Simulation summary

Compound, System, Functional, Net spin population on the first reactant's atoms
transition state of the gas-phase abstraction Cu(P(CH3)3)(acac) + O → Cu(P(CH2)(CH3)2)(acac) + OH, triplet path; acac: acetylacetonate, ωB97X-D3(BJ), 1.30